{"formula": "orthorhombic TiSi2", "sg": "Fddd", "case": "random distribution of Ag on the Ti sublattice, c = 11.9/100 per lattice site, or 36% relative to Ti sites only", "xc": "r2SCAN on PBEsol geometries", "density of states at the Fermi level [states/(eV atom)]": 0.35}
{"formula": "cubic W", "sg": "Im-3m", "case": "random distribution of Ga on the W sublattice, defect-to-lattice-site ratio 12.0:100", "xc": "LDA on PBEsol geometries", "density of states at the Fermi level [states/(eV atom)]": 0.48}
{"formula": "RuAl", "sg": "Pm-3m", "case": "randomly placed Mg atoms on Ru sites, 6.1 per 100 lattice sites, or 12% of the Ru sites", "xc": "PBEsol", "density of states at the Fermi level [states/(eV atom)]": 0.60}
{"formula": "cubic Mo3Si", "sg": "Pm-3n", "case": "free-standing (110) nanofilm (thickness 1.12 nm), 13-layer slab, Si-terminated on both sides", "xc": "PBEsol + non-self-consistent spin-orbit coupling on rescaled r2SCAN geometries", "density of states at the Fermi level [states/(eV atom)]": 0.496}